First-principles data

DFT (LDA) predicts that Ta3W5 in I-4m2, #119 has a density of states within about 0.2 eV of the Fermi level of 0.428 states/eV per atom.